Si<sub>22</sub>C<sub>22</sub>O<sub>33</sub>H<sub>66</sub> supercell representing low-k OSG (SiCOH) with one terminal methyl per Si, one H2 molecule, one amorphous cell, at the diffusion path's bottleneck, nearest atom 1.32 Å from its center in the gas-free matrix, minimum penetrant–matrix distance H–H 2.02 Å by PBE0-D3(BJ) on r2SCAN+rVV10 geometries (remark: not checked against measurements; the glass is a bond-switching model) => permeation activation energy E<sub>P</sub> (maximum along the most favorable pathway through the glass, measured from the free gas) 0.28 eV, E<sub>a</sub> for diffusion (highest transition state on the easiest route through the glass vs. the most stable site) 0.38 eV
OSG network (SiCOH) of composition Si<sub>32</sub>C<sub>16</sub>O<sub>48</sub>H<sub>32</sub> whose bridging units are 25% CH<sub>2</sub>, one H2 molecule, passing through a ring of 7 Si and 7 O at one periodic cell's bottleneck, centred 2.48 Å from the nearest atom of the undisturbed structure, closest contact 2.25 Å between H of the gas and O of the glass by r2SCAN+rVV10 (remark: not checked against measurements; the glass is a bond-switching model) => permeation activation energy E<sub>P</sub> (maximum along the most favorable pathway through the glass, measured from the free gas) 0.11 eV, E<sub>a</sub> for diffusion (highest transition state on the easiest route through the glass vs. the most stable site) 0.23 eV, ZPE-corrected minus uncorrected permeation barrier 0.10 eV
OSG (SiCOH) with two methyl groups per three Si atoms (modeled as Si<sub>27</sub>C<sub>18</sub>O<sub>45</sub>H<sub>54</sub>), one He atom, at the migration bottleneck of one glass model, centred 2.15 Å from the nearest atom before gas insertion, tightest contact 2.47 Å from guest He to host H by r2SCAN+rVV10 (remark: not checked against measurements; the glass is a bond-switching model; the gas only turns or shifts at the saddle; a lower path may be missing) => permeation activation energy E<sub>P</sub> (maximum along the most favorable pathway through the glass, measured from the free gas) 0.06 eV, E<sub>a</sub> for diffusion (highest transition state on the easiest route through the glass vs. the most stable site) 0.10 eV, ZPE-corrected minus uncorrected permeation barrier 0.01 eV
glassy HfSiO<sub>4</sub>, one H2O molecule, passing through a ring of 7 Si and 7 O at one periodic cell's bottleneck, centred 2.25 Å from the nearest atom of the undisturbed structure, closest contact 2.01 Å between H of the gas and O of the glass by r2SCAN on r2SCAN+rVV10 geometries (remark: not checked against measurements; a learned potential made the glass; for the intact gas, which may also react with the glass; one of the path's saddles is unconfirmed, so the barrier may be too low; a lower path may be missing) => permeation activation energy E<sub>P</sub> (maximum along the most favorable pathway through the glass, measured from the free gas) 0.22 eV, E<sub>a</sub> for diffusion (highest transition state on the easiest route through the glass vs. the most stable site) 1.35 eV
glassy AlN, one Ne atom, at the bottleneck of one cell, in a ring of 4 Al and 4 N atoms, centered 1.85 Å from the nearest atom of the unperturbed glass, shortest contact Ne–Al 1.99 Å by PBE0-D3(BJ) on r2SCAN+rVV10 geometries (remark: not checked against measurements; a learned potential made the glass; bonds of the glass change) => permeation activation energy E<sub>P</sub> (maximum along the most favorable pathway through the glass, measured from the free gas) 4.11 eV
P2O5-SiO2 glass with an atomic ratio Si:P of 8:1 (model composition Si<sub>32</sub>P<sub>4</sub>O<sub>74</sub>), one He atom by r2SCAN on r2SCAN+rVV10 geometries (remark: not checked against measurements; the glass is a bond-switching model) => median activation energy of permeability for 5 model cells (peak of the lowest-barrier path across the glass, gas-phase reference) 0.25 eV, energy barrier for diffusion along the easiest path through the glass (highest point minus lowest-energy site, median of 5 supercells) 0.25 eV
low-density SiO<sub>2</sub> glass, one Kr atom, passing through a ring of 9 Si and 9 O at one periodic cell's bottleneck, centred 2.58 Å from the nearest atom of the undisturbed structure, closest contact 2.88 Å between Kr of the gas and O of the glass by PBE0-D3(BJ) on r2SCAN+rVV10 geometries (remark: not checked against measurements; the glass is a bond-switching model) => permeation activation energy E<sub>P</sub> (maximum along the most favorable pathway through the glass, measured from the free gas) 0.19 eV, E<sub>a</sub> for diffusion (highest transition state on the easiest route through the glass vs. the most stable site) 0.48 eV
borophosphosilicate glass with three B and two P to 14 Si (modelled as Si28B6P4O75), one NH3 molecule, at one cell's bottleneck, in a ring of 8 Si, 3 B, 1 P and 12 O atoms, centred 2.08 Å from the nearest atom of the undisturbed glass, closest contact H to O 1.91 Å by r2SCAN+rVV10 (remark: not checked against measurements; the glass is a bond-switching model; a lower path may be missing) => permeation activation energy E<sub>P</sub> (maximum along the most favorable pathway through the glass, measured from the free gas) 0.54 eV, ZPE-corrected minus uncorrected permeation barrier 0.15 eV
hydrogenated amorphous silicon carbide (SiC:H) with 42% H (modelled as Si40C44H60), one N2 molecule, at one cell's bottleneck, centred 1.63 Å from the nearest atom of the undisturbed glass, closest contact N to H 2.06 Å by rev-vdW-DF2 on r2SCAN+rVV10 geometries (remark: not checked against measurements; the glass is a bond-switching model; the top is approximate, as no saddle converged) => permeation activation energy E<sub>P</sub> (maximum along the most favorable pathway through the glass, measured from the free gas) 1.28 eV, E<sub>a</sub> for diffusion (highest transition state on the easiest route through the glass vs. the most stable site) 1.21 eV
glassy Nb<sub>2</sub>O<sub>5</sub>, one Ar atom, passing through a ring of 5 Nb and 5 O at one periodic cell's bottleneck, centred 1.91 Å from the nearest atom of the undisturbed structure, closest contact 2.48 Å between Ar of the gas and O of the glass by r2SCAN+rVV10 (remark: not checked against measurements; a learned potential made the glass; bonds of the glass change) => permeation activation energy E<sub>P</sub> (maximum along the most favorable pathway through the glass, measured from the free gas) 2.82 eV, E<sub>a</sub> for diffusion (highest transition state on the easiest route through the glass vs. the most stable site) 2.77 eV, ZPE-corrected minus uncorrected permeation barrier 0.03 eV
SiOCN glass (H atomic fraction 11%, model stoichiometry Si<sub>40</sub>O<sub>40</sub>N<sub>18</sub>C<sub>10</sub>H<sub>14</sub>), one He atom, site: bottleneck of one cell, ring atoms: 11 Si, 2 C, 2 N, 7 O, center to nearest atom of undisturbed glass: 2.25 Å, closest contact: He–H 2.28 Å by PBE0-D3(BJ) on r2SCAN+rVV10 geometries (remark: not checked against measurements; the glass is a bond-switching model) => permeation activation energy E<sub>P</sub> (maximum along the most favorable pathway through the glass, measured from the free gas) 0.00 eV, E<sub>a</sub> for diffusion (highest transition state on the easiest route through the glass vs. the most stable site) 0.05 eV
glassy Al<sub>2</sub>O<sub>3</sub>, one N2 molecule by rev-vdW-DF2 on r2SCAN+rVV10 geometries (remark: not checked against measurements; a learned potential made the glass; for the intact gas, which may also react with the glass; in some cells a lower path may be missing, or the gas is partly an ion, which semilocal DFT favours, or one of the path's saddles is unconfirmed, so the barrier may be too low, or the gas only turns or shifts at the saddle) => median activation energy of permeability for 5 model cells (peak of the lowest-barrier path across the glass, gas-phase reference) 5.21 eV, energy barrier for diffusion along the easiest path through the glass (highest point minus lowest-energy site, median of 5 supercells) 4.20 eV
glassy HfO<sub>2</sub>, one Kr atom, at the bottleneck of one cell, in a ring of 5 Hf and 5 O atoms, centered 0.69 Å from the nearest atom of the unperturbed glass, shortest contact Kr–Hf 2.53 Å by r2SCAN+rVV10 (remark: not checked against measurements; a learned potential made the glass; bonds of the glass change; a lower path may be missing) => permeation activation energy E<sub>P</sub> (maximum along the most favorable pathway through the glass, measured from the free gas) 6.56 eV, E<sub>a</sub> for diffusion (highest transition state on the easiest route through the glass vs. the most stable site) 5.28 eV, ZPE-corrected minus uncorrected permeation barrier 0.03 eV
fluorosilicate glass (SiOF) with 7% F (modelled as Si36F8O68), one triplet O2 molecule by PBE0-D3(BJ) on r2SCAN+rVV10 geometries (remark: not checked against measurements; the glass is a bond-switching model; the search can miss sites where the gas takes an electron or reacts; in some cells the top is approximate, as no saddle converged) => median activation energy of permeability for 5 model cells (peak of the lowest-barrier path across the glass, gas-phase reference) 0.48 eV, energy barrier for diffusion along the easiest path through the glass (highest point minus lowest-energy site, median of 5 supercells) 0.69 eV
amorphous hydrogenated silicon carbonitride (a-SiCN:H) containing 21 at.% hydrogen (Si<sub>46</sub>N<sub>32</sub>C<sub>26</sub>H<sub>28</sub> model), one Ar atom, one cell's bottleneck, ring composition 11 Si, 5 C, 6 N, center 1.69 Å from the nearest unperturbed host atom, shortest guest–host distance 2.24 Å (Ar–H) by r2SCAN+rVV10 (remark: not checked against measurements; the glass is a bond-switching model) => permeation activation energy E<sub>P</sub> (maximum along the most favorable pathway through the glass, measured from the free gas) 0.82 eV, E<sub>a</sub> for diffusion (highest transition state on the easiest route through the glass vs. the most stable site) 1.00 eV, ZPE-corrected minus uncorrected permeation barrier 0.02 eV
glassy Al<sub>2</sub>SiO<sub>5</sub>, one H2O molecule, at the migration bottleneck of one glass model, centred 1.8 Å from the nearest atom before gas insertion, tightest contact 1.56 Å from guest H to host O by r2SCAN on r2SCAN+rVV10 geometries (remark: not checked against measurements; a learned potential made the glass; bonds of the glass change; for the intact gas, which may also react with the glass) => permeation activation energy E<sub>P</sub> (maximum along the most favorable pathway through the glass, measured from the free gas) 0.96 eV, E<sub>a</sub> for diffusion (highest transition state on the easiest route through the glass vs. the most stable site) 2.46 eV
glassy Ta<sub>2</sub>O<sub>5</sub>, one N2 molecule, passing through a ring of 5 Ta and 5 O at one periodic cell's bottleneck, centred 1.58 Å from the nearest atom of the undisturbed structure, closest contact 2.21 Å between N of the gas and O of the glass by r2SCAN+rVV10 (remark: not checked against measurements; a learned potential made the glass; bonds of the glass change) => permeation activation energy E<sub>P</sub> (maximum along the most favorable pathway through the glass, measured from the free gas) 3.81 eV, E<sub>a</sub> for diffusion (highest transition state on the easiest route through the glass vs. the most stable site) 3.15 eV, ZPE-corrected minus uncorrected permeation barrier 0.08 eV
a-SiOₓ (x = 1.75, Si<sub>40</sub>O<sub>70</sub> model), one Ar atom, passing through a ring of 7 Si and 7 O at one periodic cell's bottleneck, centred 1.89 Å from the nearest atom of the undisturbed structure, closest contact 2.57 Å between Ar of the gas and O of the glass by PBE0-D3(BJ) on r2SCAN+rVV10 geometries (remark: not checked against measurements; the glass is a bond-switching model) => permeation activation energy E<sub>P</sub> (maximum along the most favorable pathway through the glass, measured from the free gas) 1.64 eV, E<sub>a</sub> for diffusion (highest transition state on the easiest route through the glass vs. the most stable site) 1.87 eV
sp²-bonded amorphous phase of BN, one Ne atom by rev-vdW-DF2 on r2SCAN+rVV10 geometries (remark: not checked against measurements; the glass is a bond-switching model) => median activation energy of permeability for 5 model cells (peak of the lowest-barrier path across the glass, gas-phase reference) 1.53 eV
hydrogenated amorphous silicon nitride (SiN:H) with 20% H (modelled as Si44N62H26), one Xe atom, at one cell's bottleneck, in a ring of 8 Si and 8 N atoms, centred 1.27 Å from the nearest atom of the undisturbed glass, closest contact Xe to H 2.46 Å by r2SCAN on r2SCAN+rVV10 geometries (remark: not checked against measurements; the glass is a bond-switching model) => permeation activation energy E<sub>P</sub> (maximum along the most favorable pathway through the glass, measured from the free gas) 5.75 eV, E<sub>a</sub> for diffusion (highest transition state on the easiest route through the glass vs. the most stable site) 4.33 eV
OSG network (SiCOH) of composition Si<sub>30</sub>C<sub>10</sub>O<sub>55</sub>H<sub>30</sub> with a third as many CH3 groups as silicon atoms, one He atom by r2SCAN on r2SCAN+rVV10 geometries (remark: not checked against measurements; the glass is a bond-switching model; in some cells the top is approximate, as no saddle converged, or what the saddle joins is unconfirmed) => median activation energy of permeability for 5 model cells (peak of the lowest-barrier path across the glass, gas-phase reference) 0.15 eV, energy barrier for diffusion along the easiest path through the glass (highest point minus lowest-energy site, median of 5 supercells) 0.15 eV
amorphous hydrogenated silicon carbonitride (a-SiCN:H) containing 39 at.% hydrogen (Si<sub>36</sub>N<sub>22</sub>C<sub>28</sub>H<sub>54</sub> model), one CH4 molecule, one amorphous cell, at the diffusion path's bottleneck, nearest atom 1.97 Å from its center in the gas-free matrix, minimum penetrant–matrix distance H–H 1.70 Å by PBE0-D3(BJ) on r2SCAN+rVV10 geometries (remark: not checked against measurements; the glass is a bond-switching model) => permeation activation energy E<sub>P</sub> (maximum along the most favorable pathway through the glass, measured from the free gas) 0.59 eV, E<sub>a</sub> for diffusion (highest transition state on the easiest route through the glass vs. the most stable site) 0.81 eV
amorphous Si4O5N2, one Xe atom, at one cell's bottleneck, in a ring of 8 Si, 3 N and 5 O atoms, centred 1.74 Å from the nearest atom of the undisturbed glass, closest contact Xe to O 2.68 Å by r2SCAN+rVV10 (remark: not checked against measurements; a learned potential made the glass) => permeation activation energy E<sub>P</sub> (maximum along the most favorable pathway through the glass, measured from the free gas) 2.74 eV, E<sub>a</sub> for diffusion (highest transition state on the easiest route through the glass vs. the most stable site) 2.36 eV, ZPE-corrected minus uncorrected permeation barrier 0.01 eV
SiBCN glass (H atomic fraction 8%, model stoichiometry Si<sub>28</sub>B<sub>24</sub>N<sub>54</sub>C<sub>8</sub>H<sub>10</sub>), one CO2 molecule by PBE0-D3(BJ) on r2SCAN+rVV10 geometries (remark: not checked against measurements; the glass is a bond-switching model; for the intact gas, which may also react with the glass; may be too low, as a cell with no path isn't counted; in some cells the gas reacts beyond the saddle) => median activation energy of permeability for 3 model cells (peak of the lowest-barrier path across the glass, gas-phase reference) 0.78 eV, energy barrier for diffusion along the easiest path through the glass (highest point minus lowest-energy site, median of 3 supercells) 1.28 eV